{"compound": "VSTe", "space_group": "P2/m, monoclinic", "method": "DFT (r2SCAN)", "magnetic moment per atom [μB per atom]": 0.3}